[r2SCAN ΔSCF on r2SCAN+rVV10 geometries] (101) surface of α-cristobalite SiO2 with a single-silanol density of 4.9 nm⁻², C atom (in C7H11NZr; bonded to 3 H and N; one of 2 alike) of the adsorbed product of the step O-Zr(C5H5)(NMe2)2* + H → O-Zr(C5H5)(NMe2)* + HNMe2 (earlier: ZrCp(NMe2)3 binds at O-H and loses NMe2 as HNMe2), surface concentration Γ = 0.61 nm⁻² (remark: not checked against measurements; the product may have lower forms): shift in C 1s binding energy from that of C bonded to 3 H and N in tris(dimethylamido)cyclopentadienylzirconium vapour = -0.46 eV, initial-state part of the C 1s shift (relative to C bonded to 3 H and N in gaseous ZrCp(NMe2)3) = 0.18 eV, final-state (screening) part of the C 1s shift (relative to C bonded to 3 H and N in gaseous ZrCp(NMe2)3) = -0.64 eV